Simulation summary

At the DFT (PBEsol) level, Al diffusion along the Σ17 (410)[001] symmetric tilt grain boundary in fcc Cu (remark: the same calculation in r2SCAN missed its lab check) shows a total activation energy for diffusion along [001] of 0.77 eV. According to r2SCAN meta-GGA, Au self-diffusion along the Σ5 (310)[001] symmetric tilt grain boundary in fcc Au (remark: this method missed its lab check) has a total activation energy for diffusion along [001] of 0.43 eV. At the RPBE level, Ti diffusion along the Σ9 (114)[1-10] symmetric tilt grain boundary in bcc W (remark: the same calculation in r2SCAN missed its lab check) shows a total activation energy for diffusion along [1-10] of 3.03 eV, a total activation energy for diffusion along [22-1] of 3.87 eV, an activation energy in the easiest direction minus the bulk value of -1.94 eV and a difference between grain-boundary and bulk activation energies plus segregation energy (lowest-barrier direction) of -2.39 eV. According to RPBE, Cu grain-boundary diffusion in the (10-12)[1-210] symmetric tilt GB of HCP Ru (remark: the same calculation in r2SCAN missed its lab check) has a total activation energy for diffusion along [1-210] of 3.39 eV and a total activation energy for diffusion along [10-1-1] of 3.64 eV. At the RPBE level, Cu self-diffusion along the coincidence interface of Cu(001) with TiN(001) (matched at 13:9 surface cells, rotated by 33.7°, TiN strained by 1.5% and 1.5%) (remark: the same calculation in r2SCAN missed its lab check; an idealized interface) shows a total activation energy for diffusion along [110] of 0.74 eV, a total activation energy for diffusion along [-110] of 0.74 eV and an activation energy in the easiest direction minus the bulk value of -0.96 eV. At the DFT (PBEsol) level, diffusion of hydrogen along the Σ3 (111)[1-10] symmetrical tilt grain boundary in face-centered cubic rhodium (remark: the same calculation in r2SCAN missed its lab check) shows a total activation energy for diffusion along [1-10] of 0.46 eV, a total activation energy for diffusion along [11-2] of 0.46 eV, an activation energy in the easiest direction minus the bulk value of -0.03 eV and a difference between grain-boundary and bulk activation energies plus segregation energy (lowest-barrier direction) of -0.01 eV. At the r2SCAN meta-GGA level, Mo self-diffusion along the Σ9 (114)[1-10] symmetric tilt grain boundary in bcc Mo (remark: this method missed its lab check) shows a total activation energy for diffusion along [1-10] of 2.10 eV, a total activation energy for diffusion along [22-1] of 2.39 eV and an activation energy in the easiest direction minus the bulk value of -2.32 eV. At the RPBE level, Mn diffusion along the coincidence interface of Cu(111) with Si-terminated 3C-SiC(111) (13:9 supercell match, relative rotation 13.9°, with the strain (-1.4% and -1.4%) applied to SiC) (remark: the same calculation in r2SCAN missed its lab check; an idealized interface) shows a total activation energy for diffusion along [-101] of 1.63 eV, a total activation energy for diffusion along [1-21] of 1.63 eV, an activation energy in the easiest direction minus the bulk value of -0.02 eV and a difference between grain-boundary and bulk activation energies plus segregation energy (lowest-barrier direction) of -0.32 eV.